DFT results

Crystal, Space group, Method, Remark, Formation energy from the elements [eV atom⁻¹]
Ta2PbK2O7, I4/mmm, r2SCAN+rVV10, doubtful: it includes the strain energy of another functional's geometry, -2.70
Al3InN3Sb, Cm, DFT-PBEsol, -, -0.63